Q: What does r²SCAN+rVV10 give for a Mg$_{3}$Ge$_{2}$Se$_{2}$(10-14) slab [No. 166]?
A: The surface energy is 0.6 J/m2.

Task: estimate the r2SCAN meta-GGA result for the (111) surface of Fe3PtN [Pm-3m].
Answer: surface energy 2.0 J/m2

Q: What does r²SCAN+rVV10 give for the (102) surface of AgHgZnGaSe4 [I-4]?
A: The surface energy is 0.5 J/m2.

Task: estimate the r2SCAN meta-GGA result for a Mg$_{16}$Hf$_{15}$TiN$_{32}$(2 0 1) slab [No. 115].
Answer: surface energy 1.7 J/m2

Q: What does r2SCAN meta-GGA give for the (110) surface of ZrMo2O8 [C2/c]?
A: The surface energy is 0.6 J/m2.

Task: estimate the r2SCAN meta-GGA result for a CdSb$_{2}$O$_{4}$(1 1 0) slab [No. 135].
Answer: surface energy 0.3 J/m2

Task: estimate the r²SCAN+rVV10 result for a RaB$_{2}$O$_{4}$(10-14) slab [No. 148].
Answer: surface energy 0.6 J/m2

Q: What does r2SCAN meta-GGA give for a MgAl$_{6}$SiP$_{8}$(0 2 3) slab [No. 6]?
A: The surface energy is 0.9 J/m2.

Task: estimate the r2SCAN meta-GGA result for a Nb$_{2}$C(0001) slab [No. 164].
Answer: surface energy 2.6 J/m2

Q: What does r2SCAN meta-GGA give for the (01-1) surface of CuGeP14 [P-1]?
A: The surface energy is 0.1 J/m2.

Task: estimate the r2SCAN meta-GGA result for the (010) surface of Mg2HgAs2 [Ibca] (remark: perhaps lowered by a distortion).
Answer: surface energy 0.5 J/m2

Task: estimate the r²SCAN+rVV10 result for a cubic Laves phase PrOs$_{2}$(3 1 1) slab.
Answer: surface energy 2.1 J/m2

Task: estimate the r2SCAN meta-GGA result for a La$_{3}$AsSe$_{3}$(41-50) slab [No. 161].
Answer: surface energy 0.8 J/m2

Task: estimate the r2SCAN meta-GGA result for the (001) surface of NbZn2Al [P4/mmm].
Answer: surface energy 2.0 J/m2

Task: estimate the r2SCAN meta-GGA result for the (120) surface of OsSi2P4 [Pc] (remark: may be polar).
Answer: surface energy 1.4 J/m2

Task: estimate the r2SCAN meta-GGA result for a Ge$_{11}$RuSi$_{12}$O$_{48}$(1 1 0) slab [No. 5] (remark: may be polar).
Answer: surface energy 1.2 J/m2